Computed values

[rev-vdW-DF2] α-cristobalite SiO2(101) with 4.9 single silanols per nm², band of the O-H stretch of weakly hydrogen-bonded OH bonded to Si (one mode per cell) at the reacting site after the step O-SiMe3* + SiH2Cl2 → O-SiH2Cl* + SiMe3Cl (earlier: SiMe3(NMe2) binds at O-H and loses NMe2 as HNMe2), 1.6 nm² cell (remark: not checked against measurements; the product may have lower forms): integrated IR absorption intensity per cell, polarised along the surface normal = 83 km/mol